Computed values

compound; space group; functional; K0 [GPa]
BaHfSi3O9; P321; r²SCAN; 72